Calculated properties

HSE06 gives C on Si's site with added H near the interface of SiO2 on the polar faces of 4H-SiC (3.2 Å into the 4H-SiC from interface 1, the Si face, (0001), of 4H-SiC against SiO2) (remark: one site in one model; the passivant doesn't stay bonded at the defect; not checked against measurements) a binding energy (positive if bound) relative to interstitial H 7.0 Å into the 4H-SiC (Fermi level at the VBM of 4H-SiC) of 1.93 eV and a binding energy (positive if bound) relative to interstitial H 7.0 Å into the 4H-SiC (Fermi level at mid-gap of 4H-SiC) of 1.99 eV.
rev-vdW-DF2//r2SCAN+rVV10 gives the reaction O-H* + O-GaEt2* → (O)2GaEt* + C2H6 (later ligand exchange; following O-H* + GaEt3 → O-GaEt2* + C2H6; the grafted Ga is bonded to one O and one OH of the surface) on amorphous SiO2 with 4.1 OH per nm² (1.45 nm² cell) (remark: not checked against measurements; one patch of a glass that a learned potential made) a reaction energy (to the separated products) of -0.34 eV, a reaction energy (to the adsorbed products, before desorption) of -0.54 eV and a desorption energy of the gaseous product of 0.20 eV.
RPBE//r2SCAN+rVV10 predicts that the reaction Mg(NH2)2* → Mg vacancy + Mg(NH2)2(g) at a top Mg atom (originally bonded to 5 Cl) on MgCl₂ (101̄4) surface (simulation cell with a 1.56 nm² cross-section parallel to the surface) (remark: not checked against measurements) has a desorption energy of the etch product of 3.05 eV.
ωB97M-V//ωB97X-D3(BJ) predicts that the gas-phase dissociative ionization e⁻ + MgEtCl → MgEt + Cl⁺ + 2 e⁻ (remark: not checked against measurements) has a thermochemical threshold energy at 0 K of 17.92 eV.
rev-vdW-DF2//r2SCAN+rVV10 predicts that the reaction N-H* + PH2(tBu) → N-PH(tBu)* + H2 (PH2(tBu) = (tert-butyl)phosphine) on amorphous Si₂N₂O surface terminated with 1.7 NH₂, 3.4 OH and 3.4 NH groups per nm² (cell footprint 1.18 nm²) (remark: not checked against measurements; its edge-sharing tetrahedra may be unusually reactive; one patch of a glass that a learned potential made; the gaseous product is hardly bound there; the slab has a lower form) has a reaction energy (from the separated reactants to the adsorbed products) of 0.05 eV.
LAK on r2SCAN geometries predicts that a Zn atom (bonded to 4 O at 1.92 to 2.02 Å) in amorphous InZnO_x (In/Zn = 1/5) (defect-free quenched configuration #1) (remark: such values missed their lab check; a learned potential made the glass) has a quadrupole coupling C_Q of ⁶⁷Zn of -17.6 MHz.
ωB97M-V/C-PCM//B3LYP-D4 predicts that the wet-etch step in which aqueous OH⁻ breaks the Si-O bond of the SiO₂ cluster model Si(OH)₂F-OSi(OH)₃ (1 further explicit water, etchant at 1 mol/L, associative path) (remark: this method missed its lab check; the change with temperature is unreliable; with so few waters the separated reactants lie too high, so the etchant seems too reactive) has a log10 of the Eyring rate per bond in s⁻¹ (80 °C, 1 mol/L of etchant) of 6.5.
r2SCAN+rVV10 gives the reaction Zr* + 4 F* + 2 HNMe2(g) → Zr vacancy + ZrF2(NMe2)2(g) + 2 HF(g) at a top Zr atom (originally bonded to 6 F) on β-ZrF₄(100) slab (simulation cell with a 1.54 nm² cross-section parallel to the surface) (remark: this method missed its lab check on which materials etch) an overall reaction energy per atom removed of 5.77 eV.
scalar-relativistic MP2 gives a single gas-phase pair of neutral Ga and Sb atoms (zero of energy at infinitely separated atoms, lowest electronic state obtained) (remark: not checked against measurements) an interaction energy (0.8 Å apart) of 461.3 eV, an interaction energy (0.9 Å apart) of 280.3 eV, an interaction energy (1 Å apart) of 170.7 eV, an interaction energy (1.1 Å apart) of 105.5 eV, an interaction energy (1.2 Å apart) of 66.35 eV and an interaction energy (1.3 Å apart) of 42.24 eV.
r2SCAN+rVV10 with HSE06 band edges predicts that Bi substituting for P (Bi_P) in zinc-blende InP in F4̄3m (dopant-favourable growth limit, (Δμ_Bi, Δμ_P) = (-0.08, -0.71) eV with respect to the elements) (remark: the defect may not keep this charge in a larger cell; not checked against measurements) has a formation energy with Fermi level at valence band top (charge +2) of 0.87 eV.
HSE06 ΔSCF on r2SCAN+rVV10 geometries predicts that a C atom (in C3H8HfN; bonded to 3 H and N) of the adsorbed product of the step O-H* + (O)2Hf(NEtMe)2* → (O)3Hf(NEtMe)* + HNEtMe (earlier: Hf(NEtMe)4 binds at O-H and loses NEtMe as HNEtMe, then the grafted group loses NEtMe as HNEtMe to another O-H) on surface-hydroxylated m-HfO₂(1̄11) (2.3 OH_t and 2.3 OH_br per nm²) (coverage 0.76 × 10¹⁴ cm⁻²) (remark: not checked against measurements; the product may have lower forms) has a core-level C 1s binding-energy shift (relative to C bonded to 3 H and N in gaseous Hf(NEtMe)4) of 0.07 eV.
r²SCAN predicts that interstitial F in amorphous In-Ga oxide (In:Ga = 1:5) (charge -1, as a fluoride ion, with F bonded to Ga at 1.93 Å, Ga at 1.99 Å) (remark: a learned potential made the glass) has a highest harmonic wavenumber of the defect's atoms, with the host held of 406 cm-1 and a Bader charge of that F of -0.79 e.
RPBE ΔSCF on r2SCAN+rVV10 geometries predicts that a C atom (bonded to 2 H, N and C) of intact adsorbed BuNH2 on pristine Mo(110) (coverage 0.89 × 10¹⁴ cm⁻²) (remark: its lab check passed, but had no case like this) has a core-level C 1s binding energy (from the Fermi level, calibrated to one measured line) of 286.04 eV.
HSE06 (partly with r2SCAN force constants) + T-matrix and Boltzmann transport gives Cr substituting for Mg (Cr_Mg) in rock-salt MgO (charge state +1, 3 unpaired electrons, free-carrier scattering neglected) (remark: the same calculation in r2SCAN missed its lab check on dopants that give free carriers; the defect's scattering is probably a little low; leaves out scattering by the defect's spin or reorientation) a lattice thermal conductivity at 300 K (1e17 defects/cm³) of 54.9 W/(m K), a lattice thermal conductivity at 300 K (1e18 defects/cm³) of 54.8 W/(m K), a lattice thermal conductivity at 300 K (1e19 defects/cm³) of 54.3 W/(m K), a lattice thermal conductivity at 300 K (1e20 defects/cm³) of 49.8 W/(m K) and a lattice thermal conductivity at 300 K (1e21 defects/cm³) of 33.3 W/(m K).
transition-state theory on r2SCAN+rVV10 predicts that the reaction HfCp(NMe2)3 → C11H22HfN3* + H* (by C-H scission; HfCp(NMe2)3 = (cyclopentadienyl)tris(dimethylamido)hafnium) at a full inhibitor layer of trichloro(propyl)silane (bound by Si(nPr)Cl3 → SiC3H7Cl* + 2 Cl*; 1.3 per nm²) on bare Ru(0001) (1.57 nm² cell, gas at 10 Pa) (remark: not checked against measurements; the inhibitors move aside, over an unknown barrier; with estimated vibrations) has a Arrhenius activation energy of the reaction from the adsorbed state (250 °C) of 1.18 eV, a log10 of the prefactor of the reaction from the adsorbed state in s⁻¹ (250 °C) of 13.1, a log10 of the rate constant of the reaction from the adsorbed state in s⁻¹ (250 °C) of 1.7, a log10 of the reverse rate constant in s⁻¹ (250 °C) of 7.2 and a log10 of the reaction probability per collision (250 °C) of 0.0.
RPBE//rev-vdW-DF2 predicts that Co(CO)₄ on Si-terminated CoSi₂(111) with 3.6 preadsorbed CO per nm² (1.12 nm² of surface per periodic cell) (remark: the same calculation in rev-vdW-DF2 missed its lab check on clean surfaces) has an adsorption energy (negative if bound) of -0.22 eV and a change in adsorption energy from the clean surface (positive if weaker) of 0.36 eV.